Calculated properties

Ni₂BaSb₂ (C2/m, No. 12) | DFT-r2SCAN | hyperbolic window width: 0.00 eV | mean imaginary part of the interband dielectric function from 800 to 2500 nm: 24
Zn₇Ni₅Sr (Imm2, No. 44) | DFT-r2SCAN | hyperbolic window width: 0.00 eV | mean imaginary part of the interband dielectric function from 800 to 2500 nm: 44
GaAuTa₄C₂ (P6̄m2, No. 187) | DFT-r2SCAN | hyperbolic window width: 0.19 eV | mean imaginary part of the interband dielectric function from 800 to 2500 nm: 37
Ga₆Cu₄La (P6̄m2, No. 187) | DFT-r2SCAN | hyperbolic window width: 0.00 eV | mean imaginary part of the interband dielectric function from 800 to 2500 nm: 61
Sn₄Au₃Li (P6₃mc, No. 186) | DFT-r2SCAN | hyperbolic window width: 0.00 eV | mean imaginary part of the interband dielectric function from 800 to 2500 nm: 61
AuMgSc₂ (P4/mmm, No. 123) | DFT-r2SCAN | hyperbolic window width: 0.08 eV | mean imaginary part of the interband dielectric function from 800 to 2500 nm: 38
Cu₃Se₄ (C2/m, No. 12) | DFT-r2SCAN | hyperbolic window width: 0.00 eV | mean imaginary part of the interband dielectric function from 800 to 2500 nm: 28
Pd₆RhFe (P4/mmm, No. 123) | DFT-r2SCAN | hyperbolic window width: 0.00 eV | mean imaginary part of the interband dielectric function from 800 to 2500 nm: 55
InNi₂Ca₂ (C2/c, No. 15) | DFT-r2SCAN | hyperbolic window width: 0.00 eV | mean imaginary part of the interband dielectric function from 800 to 2500 nm: 40
Ga₂NiLa₂ (C2/m, No. 12) | DFT-r2SCAN | hyperbolic window width: 0.00 eV | mean imaginary part of the interband dielectric function from 800 to 2500 nm: 39
Zn₆IrZr₂ (P3̄m1, No. 164) | DFT-r2SCAN | hyperbolic window width: 0.00 eV | mean imaginary part of the interband dielectric function from 800 to 2500 nm: 51
Zn₁₆AuLa₂ (R3m, No. 160) | DFT-r2SCAN | hyperbolic window width: 0.00 eV | mean imaginary part of the interband dielectric function from 800 to 2500 nm: 53
scandium monoselenide (P6̄m2, No. 187) | DFT-r2SCAN | hyperbolic window width: 0.00 eV | mean imaginary part of the interband dielectric function from 800 to 2500 nm: 5.7
Rh₃CaSi₂ (P6/mmm, No. 191) | DFT-r2SCAN | hyperbolic window width: 0.00 eV | mean imaginary part of the interband dielectric function from 800 to 2500 nm: 18
ordered PdIn₀.₅Ga₂.₅ (Immm, No. 71) | DFT-r2SCAN | hyperbolic window width: 0.00 eV | mean imaginary part of the interband dielectric function from 800 to 2500 nm: 52
In₈Pd₃Ba₃ (Immm, No. 71) | DFT-r2SCAN | hyperbolic window width: 0.00 eV | mean imaginary part of the interband dielectric function from 800 to 2500 nm: 33
AlAg₃Ca₄ (Pmm2, No. 25) | DFT-r2SCAN | hyperbolic window width: 0.00 eV | mean imaginary part of the interband dielectric function from 800 to 2500 nm: 33
Zn₄Pt₃PdLa₂ (P4̄m2, No. 115) | DFT-r2SCAN | hyperbolic window width: 0.00 eV | mean imaginary part of the interband dielectric function from 800 to 2500 nm: 45
Zr6Ni2N (C2/m) | DFT-r2SCAN | hyperbolic window width: 0.00 eV | mean imaginary part of the interband dielectric function from 800 to 2500 nm: 43
Ga₂InIr₂ (I4/mmm, No. 139) | DFT-r2SCAN | hyperbolic window width: 0.14 eV | mean imaginary part of the interband dielectric function from 800 to 2500 nm: 27
InAu₃Ba₄ (Pmm2, No. 25) | DFT-r2SCAN | hyperbolic window width: 0.00 eV | mean imaginary part of the interband dielectric function from 800 to 2500 nm: 27
GaRh₂Sc₃ (P4/mmm, No. 123) | DFT-r2SCAN | hyperbolic window width: 0.00 eV | mean imaginary part of the interband dielectric function from 800 to 2500 nm: 33
Zn₂Pt₇Ca₃ (R3̄m, No. 166) | DFT-r2SCAN | hyperbolic window width: 0.00 eV | mean imaginary part of the interband dielectric function from 800 to 2500 nm: 44
AlIn₄Ag₃La₂ (P4̄m2, No. 115) | DFT-r2SCAN | hyperbolic window width: 0.00 eV | mean imaginary part of the interband dielectric function from 800 to 2500 nm: 29
Cu₅NiMg₂ (P4/mmm, No. 123) | DFT-r2SCAN | hyperbolic window width: 0.00 eV | mean imaginary part of the interband dielectric function from 800 to 2500 nm: 28
Zn₃CuPd₂Hf₃ (P6̄2m, No. 189) | DFT-r2SCAN | hyperbolic window width: 0.00 eV | mean imaginary part of the interband dielectric function from 800 to 2500 nm: 34
Rh₂Mg₅Ca (Immm, No. 71) | DFT-r2SCAN | hyperbolic window width: 0.00 eV | mean imaginary part of the interband dielectric function from 800 to 2500 nm: 37
Al₂Mg₂Ca (I4/mmm, No. 139) | DFT-r2SCAN | hyperbolic window width: 0.00 eV | mean imaginary part of the interband dielectric function from 800 to 2500 nm: 25
RhNiMg₄ (P4/mmm, No. 123) | DFT-r2SCAN | hyperbolic window width: 0.00 eV | mean imaginary part of the interband dielectric function from 800 to 2500 nm: 23
PdNb₂ (P4/nmm, No. 129) | DFT-r2SCAN | hyperbolic window width: 0.00 eV | mean imaginary part of the interband dielectric function from 800 to 2500 nm: 46
Ni3Zn2B (C2/m) | DFT-r2SCAN | hyperbolic window width: 0.00 eV | mean imaginary part of the interband dielectric function from 800 to 2500 nm: 30
Sn₄Zn₃AgLa₂ (P4̄m2, No. 115) | DFT-r2SCAN | hyperbolic window width: 0.00 eV | mean imaginary part of the interband dielectric function from 800 to 2500 nm: 38